DFT results

1. monoclinic HfO2 (space group P21/c), F on O's site next to Y on Hf's site, charge -1, spin 1/2, on the O site with 3 Hf at a mean 2.08 Å, about C1 symmetry, nucleus: Hf with 7 O at 2.04 to 2.26 Å, 5.65 Å from the atom with the most spin: PBEsol on HSE06 geometries (remark: hardly checked against measurements for such a metal; the orbital term is left out, and may be large; the isotropic part lacks core polarization) isotropic component of the ¹⁷⁷Hf hyperfine tensor 18.3 MHz, axial part (A∥ − A$_{iso}$)/2 of the ¹⁷⁷Hf hyperfine tensor -0.54 MHz
2. HfZrO4 (space group Pc), C on O's site next to Mg on Hf's site, polar orthorhombic phase, Hf and Zr in alternate (001) planes, charge +1, spin 1/2, on the O site with 2 Hf and 1 Zr at a mean 2.11 Å, about C1 symmetry, nucleus: Hf with 6 O at 2.10 to 2.27 Å and 1 C at 2.26 Å, 2.26 Å from the atom with the most spin: HSE06 (remark: this charge is never the stable one; the isotropic part lacks core polarization) isotropic component of the ¹⁷⁷Hf hyperfine tensor -11.5 MHz, axial part (A∥ − A$_{iso}$)/2 of the ¹⁷⁷Hf hyperfine tensor 4.14 MHz
3. hafnium orthosilicate (space group I4$_1$/amd), Cu$_{Hf}$ center, charge +1, spin 2, about C1 symmetry, nucleus: Hf with 8 O at 2.07 to 2.28 Å, 3.88 Å from the atom with the most spin: DD-PBE0 on HSE06 geometries (remark: hardly checked against measurements for such a metal; a lower, rearranged state exists; the isotropic part lacks core polarization) isotropic component of the ¹⁷⁷Hf hyperfine tensor -4.66 MHz, axial part (A∥ − A$_{iso}$)/2 of the ¹⁷⁷Hf hyperfine tensor -0.18 MHz